Computed values

According to optB88-vdW//rev-vdW-DF2, the surface step BH3* + Cl* → BH2* + HCl* on an Mo(110) slab carrying 5.3 preadsorbed Cl atoms per nm² (simulation cell of 1.12 nm² in the surface plane) (remark: the same calculation in rev-vdW-DF2 missed its lab check on clean surfaces' barriers; the layer rearranges into a higher form than its reference, and a lower one may exist; an adsorbed state may be short-lived) has an activation energy of the reverse reaction from the separately adsorbed products of 0.52 eV.